Simulation summary

InGaZnO<sub>4</sub> in a low-density amorphous state at 4.75 g/cm³, O atom (neighbours Ga at 1.81 Å (which has 4 O), In at 2.04 Å (4 O), Zn at 2.40 Å (5 O); 3.43 Å from the defect) at an O vacancy (charge 0; the missing O was bonded to 1 In and 2 Zn; nearest metals In at 2.0 Å, Zn at 2.2 Å, Zn at 2.6 Å, Ga at 3.1 Å and Ga at 3.3 Å) by r²SCAN ΔSCF (remark: not checked against measurements; a learned potential made the glass; includes a lasting rearrangement of the glass) -> O 1s chemical shift in binding energy, referenced to the average of all O sites in the defect-free film -0.80 eV
wurtzite ZnO, hafnium substituting for zinc, charge +2, atom: O with 1 Hf at 1.97 Å and 3 Zn at 2.08 Å, 2.0 Å from the defect by PBEsol ΔSCF on r²SCAN geometries (remark: such values missed their lab check) -> O 1s core-level shift relative to the perfect crystal 1.48 eV
amorphous indium gallium oxide with an atomic In:Ga ratio of 1:1, O atom (of a hydroxyl; neighbours Ga at 1.87 Å (which has 4 O), Ga at 2.22 Å (4 O), In at 2.36 Å (6 O); H at 0.987 Å; 0.99 Å from the defect) at interstitial H (charge -1; as a hydroxyl; nearest metals Ga at 2.4 Å, Ga at 2.5 Å, In at 2.7 Å, In at 2.7 Å and Ga at 2.7 Å) by HSE06 ΔSCF on r²SCAN geometries (remark: a learned potential made the glass; metals trap two of the electrons, and in HSE06 such forms are almost never as stable as charge +1; includes a lasting rearrangement of the glass; without the cell's charged background, about 0.2 eV higher per unit of positive charge) -> O 1s chemical shift in binding energy, referenced to the average of all O sites in the defect-free film 1.59 eV
Ru(0001)-(1×1)-H with H in all fcc hollows, O atom (bonded to Ru, and to Ru of the surface; one of 2 alike) of intact adsorbed RuO4, coverage 0.99 per nm² by r²SCAN ΔSCF on r²SCAN+rVV10 geometries (remark: not checked against measurements; at best metastable, as a reacted form is lower) -> O 1s binding energy plus the adsorbate-free surface's work function minus the 1s binding energy of O bonded to Ru in gaseous RuO<sub>4</sub> -4.95 eV, initial-state contribution to the O 1s core-level shift relative to O bonded to Ru in gas-phase RuO<sub>4</sub>, with the work function of the adsorbate-free surface added -1.57 eV, O 1s final-state shift (screening part only) vs. Ru-bonded O in RuO<sub>4</sub>(g), after adding the adsorbate-free surface work function -3.38 eV
SiO<sub>2</sub> on (110) silicon, O atom (bonded to 2 Si at 1.61 to 1.64 Å with an angle of 137°; 2.6 Å from the defect's centre; 5.4 Å into the amorphous SiO2 from the interface) at an O vacancy (charge 0; 4.7 Å into the amorphous SiO2 from the interface) in a stack by HSE06 ΔSCF (remark: atoms' shifts narrowly missed their lab check; one small model of the interface) -> oxygen 1s binding energy minus its average over the interior of the amorphous SiO<sub>2</sub> lacking the defect -0.12 eV
all-amorphous Al<sub>2</sub>O<sub>3</sub>-on-InGaZnO<sub>4</sub> stack, O atom (bonded to 2 Ga at 1.92 to 1.93 Å and 2 Zn at 1.97 to 2.01 Å; 3.5 Å into the amorphous InGaZnO4 from the interface) in a stack by r²SCAN ΔSCF on HSE06 geometries (remark: atoms' shifts narrowly missed their lab check; one small model of the interface) -> O 1s chemical shift from the average binding energy in the bulk-like region of the amorphous InGaZnO<sub>4</sub> 1.39 eV
monoclinic HfO<sub>2</sub> (P2<sub>1</sub>/c), complex of silicon substituting for hafnium and the nitrogen interstitial, charge -1, on the O site with 4 Hf at 2.14 to 2.25 Å, atom: O with 1 N at 1.45 Å and 2 Hf at 2.06 to 2.09 Å, 1.5 Å from the defect by r²SCAN ΔSCF (remark: such values missed their lab check) -> ΔE<sub>B</sub>(O 1s) relative to the same site in the perfect lattice 0.58 eV, O 1s BE shift referenced to the mean over O sites in the pristine host 0.82 eV, O 1s initial-state CLS vs. the equivalent site in defect-free bulk 0.48 eV, core-hole screening component of the oxygen 1s XPS chemical shift vs. the same crystallographic site in the defect-free crystal 0.10 eV
bare Mo(110), O atom (bonded to 3 Mo of the surface; one of 2 alike) of reacted RuO4 (split into ORu (on Mo) and 3 × O (on Mo)), coverage 0.89 per nm² by PBEsol ΔSCF on r²SCAN+rVV10 geometries (remark: not checked against measurements; other products may be lower) -> O 1s binding energy plus the adsorbate-free surface's work function minus the 1s binding energy of O bonded to Ru in gaseous RuO<sub>4</sub> -4.24 eV
non-crystalline Al<sub>2</sub>O<sub>3</sub> carrying 7.2 fluorine atoms per nm² of surface, O atom (bonded to C) of intact adsorbed CoCp(CO)2, coverage 0.90 per nm² by HSE06 ΔSCF on r²SCAN+rVV10 geometries (remark: not checked against measurements; one small patch, and a learned potential made the glass; the surface is metastable, as it has a lower form; a bond of the surface opens) -> core-level O 1s binding-energy shift (relative to O bonded to C in gaseous CoCp(CO)2) 0.67 eV
amorphous InGaZnO_x (In/Ga/Zn molar ratio 3/1/2), O atom (of a hydroxyl; neighbours In at 2.16 Å (which has 6 O), In at 2.17 Å (6 O), Zn at 2.25 Å (5 O); H at 0.981 Å; 0.98 Å from the defect) at interstitial H (charge -1; as a hydroxyl; nearest metals Zn at 2.2 Å, In at 2.5 Å, In at 2.7 Å, Ga at 3.3 Å and Ga at 3.3 Å) by HSE06 ΔSCF on r²SCAN geometries (remark: a learned potential made the glass; the structure isn't a minimum in HSE06; it may ionize in a larger cell; metals trap two of the electrons, and in HSE06 such forms are almost never as stable as charge +1; includes a lasting rearrangement of the glass; without the cell's charged background, about 0.2 eV higher per unit of positive charge) -> O 1s chemical shift in binding energy, referenced to the average of all O sites in the defect-free film 1.67 eV
m-HfO<sub>2</sub>(001)/a-SiO<sub>2</sub> heterostructure, O atom (bonded to 4 Hf at 2.10 to 2.45 Å; 2.4 Å from the defect's centre; 2.5 Å into the monoclinic HfO2 from the interface) at an O vacancy (charge +1; spin moment 1 μB; 1.5 Å into the monoclinic HfO2 from the interface) in a stack by HSE06 ΔSCF (remark: atoms' shifts narrowly missed their lab check; one small model of the interface; the mean of any spin-split line) -> O 1s BE shift vs. the same atom without the defect 0.52 eV
amorphous indium gallium oxide with an atomic In:Ga ratio of 3:1, O atom (neighbours In at 2.04 Å (which has 6 O), In at 2.06 Å (5 O), In at 2.07 Å (3 O); 3.63 Å from the defect) at an O vacancy (charge 0; the missing O was bonded to 4 In; nearest metals In at 1.8 Å, In at 2.2 Å, In at 2.3 Å, In at 2.4 Å and Ga at 3.6 Å) by LAK ΔSCF on r²SCAN geometries (remark: not checked against measurements; a learned potential made the glass) -> O 1s chemical shift in binding energy, referenced to the average of all O sites in the defect-free film -0.61 eV
amorphous In-Ga-Zn oxide (In:Ga:Zn = 2:1:2), O atom (neighbours Zn at 1.93 Å (which has 5 O), Zn at 1.95 Å (4 O), Zn at 1.97 Å (4 O)), defect-free, quenched sample 4 by r²SCAN ΔSCF (remark: not checked against measurements; a learned potential made the glass) -> O 1s chemical shift in binding energy, referenced to the average of all O sites in the defect-free film 0.02 eV
(110) silicon with HfO<sub>2</sub> over an interlayer of SiO<sub>2</sub>, O atom (bonded to 2 Si at 1.64 to 1.67 Å and 1 Hf at 2.21 Å; 0.5 Å into the amorphous SiO2 from the SiO2/HfO2 interface nearest the channel's upper face) in a stack by r²SCAN ΔSCF on HSE06 geometries (remark: atoms' shifts narrowly missed their lab check; one small model of the interface) -> ΔE<sub>B</sub>(O 1s) relative to the average inside the amorphous SiO<sub>2</sub> on the upper channel face 0.77 eV
pristine MgO(100), O atom (bonded to O and 2 Mg of the surface) of adsorbed atomic O, coverage 0.71 per nm² by PBEsol ΔSCF on r²SCAN+rVV10 geometries (remark: not checked against measurements; less sure, as electrons probably drifted into a level that the hole pulls down) -> O 1s core-level shift with respect to O bound to 2 H atoms in gaseous H<sub>2</sub>O -4.26 eV
amorphous InGaZnO_x (In/Ga/Zn molar ratio 2/1/1), O atom (neighbours Zn at 1.99 Å (which has 4 O), Ga at 2.03 Å (5 O), In at 2.13 Å (5 O), In at 2.15 Å (5 O)), defect-free, quenched sample 1 by HSE06 ΔSCF on r²SCAN geometries (remark: not checked against measurements; a learned potential made the glass) -> O 1s chemical shift in binding energy, referenced to the average of all O sites in the defect-free film 0.42 eV